DFT results

According to HSE03, SrCaScRuO₆ (R3) has a theoretical band gap Eg of 1.8 eV.
At the LDA level, the (101̄0) facet of BaTl₂ (P6₃/mmc) (9.1 Å film) shows a theoretical band gap Eg of 0.0 eV.
At the RPBE level, the (0 0 1) facet of CoAl₂ (P2/m) (6.3 Å film) shows a theoretical band gap Eg of 0.0 eV.
At the LDA level, a two-dimensional structure of ScSbSe₂Te (R3m) (1 layer) shows a theoretical band gap Eg of 0.7 eV.
According to PBEsol, the (101̄0) facet of w-boron nitride (8.8 Å film) has a theoretical band gap Eg of 3.7 eV. In experiments on bulk BN (hexagonal, P63/mmc), the band gap is 6.4 eV (approximate).
According to HSEsol, the (1 1 0) facet of zinc-blende cadmium sulfide (F4̄3m) (8.3 Å film) has a theoretical band gap Eg of 2.6 eV. As measured, bulk CdS (sphalerite, F-43m) has a band gap of 2.4 eV.
According to r2SCAN+D3(BJ), CdI2-type MgBr2 (P-3m1) has a theoretical band gap Eg of 5.2 eV. When it is measured, the band gap is 8.2 eV.
According to PBEsol, BaPbZr2O6 (Pmm2) has a theoretical band gap Eg of 3.3 eV.
According to rVV10, BiAsSb2S6 (Cm) has a theoretical band gap Eg of 0.6 eV.
At the HSE06 level, Ca₂Ti₂MnO₈ (C2/m) shows a theoretical band gap Eg of 4.1 eV.
According to optB88-vdW, the (0 1 0) facet of RbRu₂Ge₂ (Fddd) (8.0 Å film) has a theoretical band gap Eg of 0.0 eV.
According to HSE06@PBE, zinc selenide (P4₂/mnm) has a theoretical band gap Eg of 2.2 eV. In experiments on ZnSe (F-43m), the band gap is 2.7 eV (p-type).